First-principles data

α-PdCl2(110), reaction Pd(THF)* + THF(g) → Pd(THF)2* at a top Pd atom (originally bonded to 4 Cl), 1.55 nm² cell | r2SCAN+rVV10 (remark: not checked against measurements; a state may be metastable) | reaction energy of the ligand's uptake -0.70 eV
CaF2(111), reaction CaI* + F* + SiI4(g) → CaI2* + SiFI3(g) at a top Ca atom (originally bonded to 7 F), 1.52 nm² cell | r2SCAN+rVV10 (remark: not checked against measurements; a state may be metastable) | reaction energy of the ligand's uptake -0.56 eV
5-fold site on the ScF3(100) surface, reaction Sc(tfac)* + F* + Htfac(g) → Sc(tfac)2* + HF(g) (tfac = trifluoroacetylacetonate) at a top Sc atom (originally bonded to 5 F), 1.62 nm² cell | rev-vdW-DF2//r2SCAN+rVV10 (remark: not checked against measurements; a state may be metastable; includes a rearrangement of the surface) | reaction energy of the ligand's uptake 0.69 eV
fluorinated α-Al2O3 (0001) surface with an F coverage of 15.3 nm⁻², reaction Al* + F* + CH3SH(g) → Al(SCH3)* + HF(g) at a top Al atom (originally bonded to 3 O and 3 F), 1.37 nm² cell | rev-vdW-DF2//r2SCAN+rVV10 (remark: not checked against measurements) | reaction energy of the ligand's uptake 1.57 eV
fluorinated monoclinic HfO2(-111), with 18.3 F per nm², reaction Hf* + pyridine(g) → Hf(py)* (py = pyridine) at a top Hf atom (originally bonded to 6 F; already out on the surface, 6.3 Å from its lattice site), in a rebuilt form of the surface, 1.31 nm² cell | r2SCAN+rVV10 (remark: not checked against measurements; the surface has many rebuilt forms, and lower ones may exist; the surface is metastable, as it has a lower form) | reaction energy of the ligand's uptake -1.88 eV
(111)-oriented bixbyite Y2O3 with a clean surface, reaction YCl3(PMe3)* + PMe3(g) → YCl3(PMe3)2* at a top Y atom (originally bonded to 5 O), 1.94 nm² cell | rev-vdW-DF2//r2SCAN+rVV10 (remark: not checked against measurements; a state may be metastable) | reaction energy of the ligand's uptake -0.51 eV
amorphous SiO2 with 1.4 free OH per nm², reaction Si(hfac)2* + Hhfac(g) → Si(hfac)3* + H* (on O) at a top Si atom (originally bonded to 4 O), 1.45 nm² cell | r2SCAN+rVV10 (remark: not checked against measurements; a state is an ion pair, not a neutral adsorbed molecule; a state may be metastable; another Si also takes a fifth neighbour, which the equation doesn't show; crowded by its periodic images; one patch of a glass that a learned potential made; the site is in a strained three-membered ring; the surface is metastable, as it has a lower form) | reaction energy of the ligand's uptake -0.81 eV
GaN(0001), with three Cl for every four top Ga atoms, reaction Ga* + Cl* + Hdmae(g) → Ga(dmae)* + HCl(g) (dmae = 2-dimethylaminoethoxide) at a top Ga atom (originally bonded to 3 N and 2 Cl), 1.05 nm² cell | RPBE//r2SCAN+rVV10 (remark: not checked against measurements; the polar slab has an unscreened field) | reaction energy of the ligand's uptake 0.81 eV
CoCl2(10-14) with an extra CoCl2 formula unit, reaction Co* + en(g) → Co(en)* (en = ethylenediamine) at the added Co atom (originally bonded to 4 Cl), 1.49 nm² cell | RPBE//r2SCAN+rVV10 (remark: not checked against measurements; its electronic state is in doubt) | reaction energy of the ligand's uptake -1.27 eV
(100) surface of β-ZrF4 with one ZrF4 unit added, reaction Zr(CF3COO)* + F* + CF3COOH(g) → Zr(CF3COO)2* + HF(g) at the added Zr atom (originally bonded to 6 F), 1.54 nm² cell | ωB97M-V//r2SCAN+rVV10 (remark: not checked against measurements) | reaction energy of the ligand's uptake -0.64 eV
MnCl2 (10-14) surface, reaction Mn(CH3COO)* + Cl* + CH3COOH(g) → Mn(CH3COO)2* + HCl(g) at a top Mn atom (originally bonded to 5 Cl), 1.58 nm² cell | rev-vdW-DF2//r2SCAN+rVV10 (remark: not checked against measurements) | reaction energy of the ligand's uptake 0.20 eV
fluorinated β-Ga2O3(010), with 11.6 F per nm², reaction Ga(CF3COO)2* + F* + CF3COOH(g) → Ga(CF3COO)3* + HF(g) at a top Ga atom (originally bonded to 3 F and 2 O), 1.37 nm² cell | RPBE//r2SCAN+rVV10 (remark: not checked against measurements; a state may be metastable; the surface is metastable, as it has a lower form) | reaction energy of the ligand's uptake 1.16 eV
fluorinated (110)-oriented rutile SnO2 with a surface fluorine concentration of 9.3 atoms nm⁻², reaction Sn* + F* + Ga(NMe2)3(g) → Sn(NMe2)* + GaF(NMe2)2(g) at a top Sn atom (originally bonded to 5 O and 1 F), 1.29 nm² cell | rev-vdW-DF2//r2SCAN+rVV10 (remark: not checked against measurements; a ligand is more a radical than an anion; electrons also move or pair; its electronic state is in doubt; sensitive to the slab's thickness) | reaction energy of the ligand's uptake -1.16 eV
α-AlF3(01-12) with a single AlF3 ad-unit, reaction Al* + F* + Hacnac(g) → Al(acnac)* + HF(g) (acnac = 4-iminopent-2-en-2-olate) at the added Al atom (originally bonded to 5 F), 1.92 nm² cell | HSE06-D3(BJ)//r2SCAN+rVV10 (remark: not checked against measurements; a state may be metastable) | reaction energy of the ligand's uptake -0.55 eV
NiCl2(10-14) with an extra NiCl2 formula unit, reaction Ni(NMe2)* + Cl* + HNMe2(g) → Ni(NMe2)2* + HCl(g) at the added Ni atom (originally bonded to 4 Cl), 1.44 nm² cell | RPBE//r2SCAN+rVV10 (remark: not checked against measurements; its electronic state is in doubt) | reaction energy of the ligand's uptake 0.90 eV
LaCl3 (10-10) surface, reaction La(dmae)* + Cl* + Hdmae(g) → La(dmae)2* + HCl(g) (dmae = 2-dimethylaminoethoxide) at a top La atom (originally bonded to 8 Cl), 1.96 nm² cell | RPBE//r2SCAN+rVV10 (remark: not checked against measurements) | reaction energy of the ligand's uptake 0.73 eV
amorphous form of HfOF2, reaction Hf* + NH3(g) → Hf(NH3)* at a top Hf atom (originally bonded to 6 F), 1.39 nm² cell | HSE06-D3(BJ)//r2SCAN+rVV10 (remark: not checked against measurements; a state may be metastable; one site of one small amorphous model) | reaction energy of the ligand's uptake -1.36 eV
HfF4 (-111) surface, reaction Hf* + F* + H2(g) → HfH* + HF(g) at a top Hf atom (originally bonded to 6 F), 1.78 nm² cell | RPBE//r2SCAN+rVV10 (remark: not checked against measurements) | reaction energy of the ligand's uptake 1.68 eV
HfF4(-111), reaction Hf(CH3)* + F* + Al(CH3)3(g) → Hf(CH3)2* + AlF(CH3)2(g) at a top Hf atom (originally bonded to 6 F), 1.78 nm² cell | RPBE//r2SCAN+rVV10 (remark: not checked against measurements) | reaction energy of the ligand's uptake 0.42 eV
ZnF2 (110) surface, reaction Zn(OH)* + F* + H2O(g) → Zn(OH)2* + HF(g) at a top Zn atom (originally bonded to 5 F), 1.65 nm² cell | rev-vdW-DF2//r2SCAN+rVV10 (remark: not checked against measurements) | reaction energy of the ligand's uptake 0.10 eV
BaF2 (111) surface, reaction Ba(CH3)* + F* + CH4(g) → Ba(CH3)2* + HF(g) at a top Ba atom (originally bonded to 7 F), 1.48 nm² cell | rev-vdW-DF2//r2SCAN+rVV10 (remark: not checked against measurements) | reaction energy of the ligand's uptake 3.13 eV
CuCl2(001), reaction Cu* + PEt3(g) → Cu(PEt3)* at a top Cu atom (originally bonded to 4 Cl), 1.67 nm² cell | rev-vdW-DF2//r2SCAN+rVV10 (remark: not checked against measurements; a lower magnetic state may exist; a state may be metastable; its electronic state is in doubt) | reaction energy of the ligand's uptake -1.51 eV
sixfold-coordinated site on GaF3(01-12), reaction Ga(Me2amd)* + F* + H(Me2amd)(g) → Ga(Me2amd)2* + HF(g) (Me2amd = N,N'-dimethylacetamidinate) at a top Ga atom (originally bonded to 6 F), 2.01 nm² cell | RPBE//r2SCAN+rVV10 (remark: not checked against measurements; a state may be metastable) | reaction energy of the ligand's uptake 1.83 eV
InF3 (01-12) surface, reaction In* + F* + CF3COOH(g) → In(CF3COO)* + HF(g) at a top In atom (originally bonded to 6 F), 1.17 nm² cell | HSE06-D3(BJ)//r2SCAN+rVV10 (remark: not checked against measurements) | reaction energy of the ligand's uptake -0.72 eV